Task: estimate the DFT-r2SCAN result for Y2Cu2Si (space group C2/c).
Answer: net magnetization 0.0 μB per atom

Task: estimate the r2SCAN+rVV10 result for KScGeBr6 (space group P-31c).
Answer: m* of holes parallel to the (001) plane 8.5 m_e and hole effective mass along the c axis 10 m_e

Q: What does r2SCAN+U give for MgMn6(PO4)6 (space group P1)?
A: The ⟨V_Bader⟩(Mg) is 4.9 Å^3, the ⟨V_Bader⟩(Mn) is 10.5 Å^3, the ⟨V_Bader⟩(P) is 2.8 Å^3 and the ⟨V_Bader⟩(O) is 16.5 Å^3.

Task: estimate the DFT-r2SCAN result for Ru2InP (space group Pmmn).
Answer: resistivity × MFP, worst axis 27.7 ×10⁻¹⁶ Ω m²

Q: What does r2SCAN+rVV10 give for RbAgSnCl6 (space group P-31c)?
A: The rubidium electric field gradient (V_zz) is -1.89 ×10²¹ V/m², the η of the EFG at Rb is 0.00, the magnitude of the Rb quadrupole coupling constant is 6.11 MHz, the highest nuclear quadrupole resonance frequency of rubidium is 3.06 MHz, the silver electric field gradient (V_zz) is 2.27 ×10²¹ V/m² and the η of the EFG at Ag is 0.00.

Task: estimate the DFT-r2SCAN result for W12SiB6 (space group Im-3).
Answer: electronic DOS at the Fermi energy 0.46 per eV per atom

Q: What does r2SCAN+rVV10 give for C14H14Br4Hg2S2 (space group C2/c)?
A: The energy above the convex hull is 111 meV/atom, the cohesive energy E_c is 4.39 eV per atom, the crystallographic density D_x is 3.36 g cm⁻³ and the ΔH_f (incl. SOC) is -0.104 eV per atom.

Q: What does r2SCAN+rVV10 give for Rb3Tl4InI8 (space group R-3m)?
A: The volume is 44 Å³/atom.

Task: estimate the DFT-r2SCAN result for BaMg2AgZn (space group I4mm).
Answer: bulk modulus 37 GPa

Q: What does r2SCAN+U give for Ca2AgCoF8 (space group Cmmm)?
A: The first-neighbor distance r(Co–F) is 1.97 Å, the first-neighbor distance r(Ag–F) is 2.14 Å and the first-neighbor distance r(Ca–F) is 2.24 Å.

Task: estimate the r2SCAN+rVV10 result for Rb2PdBr2Cl2 (space group Pmm2).
Answer: volume 34 Å³/atom

Task: estimate the DFT-r2SCAN result for La2PdScO6 (space group C2/m).
Answer: VB1–VB2 splitting in the spin channel of the VBM 0.82 eV